Simulation summary

Within HISS, hydrogen interstitial defect in amorphous In-Ga-Zn oxide of metal composition In:Ga:Zn = 5:1:6 (simulation cell of 162 atoms, sample ID 2, Fermi level at the conduction band bottom, energies vs. ½H$_2$) (remark: a learned potential made the glass; not checked against measurements) is found to have a lowest defect formation energy over all sites, charge state +1 of -1.00 eV.

N on O's site next to Y on Hf's site in HfSiO4 (space group I41/amd) (charge 0, spin 1, about Cs symmetry, nucleus: O with 1 Si at 1.60 Å and 2 Hf at 2.12 to 2.27 Å, 2.7 Å from the atom with the most spin, mean of 2 alike) was studied in DD-PBE0 on HSE06 geometries (remark: the sign means little, as η is near 1), where its ¹⁷O C$_Q$ equals -2.53 MHz.